DFT results

We ran r2SCAN on Cu in an interstitial position (Cu_i) in Ge-I (charge +1) (remark: rough, as an atom is too loosely held to be harmonic) and found that its smallest eigenvalue of the on-site force-constant matrix of Cu is 0.6 eV/Å², its on-site force constant of Cu along the intermediate principal axis is 6.4 eV/Å² and its on-site IFC of Cu (stiffest axis) is 6.4 eV/Å². When Cu in an interstitial position (Cu_i) in cubic BN (charge -1) is calculated with r2SCAN, the smallest eigenvalue of the on-site force-constant matrix of Cu is 22.1 eV/Å², the on-site force constant of Cu along the intermediate principal axis is 24.3 eV/Å² and the on-site IFC of Cu (stiffest axis) is 43.5 eV/Å². When Cu in an interstitial position (Cu_i) in zinc-blende AlAs (charge +1) is calculated with PBEsol, the isotropic on-site force constant of Cu is 2.4 eV/Å². When a Cu atom occupying an Al lattice site (Cu_Al) in zinc-blende AlP in #216 (charge -2) is calculated with PBEsol, the isotropic on-site force constant of Cu is 6.3 eV/Å².